Calculated properties

Formula	Space group	Functional	Remark	Formation energy per atom [eV/atom]
Hf3C2N	P-3m1, No. 164	LDA	doubtful: it includes the strain energy of another functional's geometry	-1.44
In4Al3As2P5	R3m, No. 160	OFR2	doubtful: it includes the strain energy of another functional's geometry	-0.42